{"compound": "NiCl2 (10-14) surface", "system": "reaction Ni(acnac)* + Cl* → Ni vacancy + NiCl(acnac)(g) (acnac = 4-iminopent-2-en-2-olate) at a top Ni atom (originally bonded to 5 Cl), 1.44 nm² cell", "method": "r2SCAN+rVV10", "remark": "not checked against measurements; another spin state is close in energy", "desorption energy of the etch product [eV]": 3.02}
{"compound": "diffusion of B along the Ru(0001)–TiN(111) coincidence boundary, TiN being Ti-terminated", "system": "matched at 16:13 surface cells, rotated by 13.9°, TiN strained by 0.3% and 0.3%", "method": "DFT (r2SCAN)", "remark": "this method missed its lab check; an idealized interface", "migration barrier of the interstitial B (along [2-1-10]) [eV]": 2.05, "migration barrier of the interstitial B (along [01-10]) [eV]": 2.05}
{"compound": "a single H adatom on bare InP(110)", "method": "r2SCAN+rVV10", "remark": "not checked against measurements", "adsorption energy from the free atom (negative if bound) [eV]": -2.079}
{"compound": "elementary step MoI4* + SiH3* → MoI3* + SiH3I* on Si-terminated Mo5Si3(110)", "method": "harmonic transition-state theory on optB88-vdW//rev-vdW-DF2", "remark": "the same calculation in rev-vdW-DF2 missed its lab check on barriers; only an estimate, as no saddle converged", "log10 of the forward rate constant in s⁻¹ (200 °C, per site at unit coverages)": 1.7, "log10 of the forward rate constant in s⁻¹ (300 °C, per site at unit coverages)": 3.5, "log10 of the forward rate constant in s⁻¹ (400 °C, per site at unit coverages)": 4.8, "log10 of the backward rate constant in s⁻¹ (300 °C, per site at unit coverages)": -4.6}